{"formula": "Cu1 Sc4 Te1", "sg": "P2_1/m", "case": "selenium substituting for tellurium, on 1 of 4 sublattice sites", "xc": "DFT (LDA)", "remark": "doubtful: it includes the strain energy of another functional's geometry", "energy of substitution [eV]": -0.62}